At the r2SCAN shifted to the HSE06 gap level, IrO6PdSr3 (No. 15) shows a refractive index at 589 nm (along b) of 2.09, a refractive index at 589 nm (at 40° from c) of 2.26 and a refractive index at 589 nm (at 39° from a) of 2.63.
At the r2SCAN shifted to the HSE06 gap level, Ag3CuSe2 (Ibam) shows a refractive index at 589 nm (along a) of 3.50, a refractive index at 589 nm (along b) of 4.17 and a refractive index at 589 nm (along c) of 4.32.